Computed values

1. tetragonal AgScTe2 (space group P-42_1m, tetragonal): DD-r2SCANH calculated smallest direct gap 0.938 eV
2. trigonal Ge3Si (space group P3m1, trigonal), biaxially strained by +1% in the (0001) plane: HSE06 calculated smallest direct gap 0.428 eV
3. trigonal Cd4HgSe6Zn (space group P3m1, trigonal): r2SCAN+SOC calculated smallest direct gap 0.496 eV
4. trigonal Al2AsBi3In2 (space group P3m1, trigonal): LC-ωPBE calculated smallest direct gap 3.800 eV